Compound & Symmetry & System & Functional & net magnetic moment μ [Bohr magnetons per atom] \\
\hline
(100)-oriented tetragonal AlCoTi surface & I4mm, No. 107 & thickness t = 5.6 Å & BEEF-vdW & 0.47 \\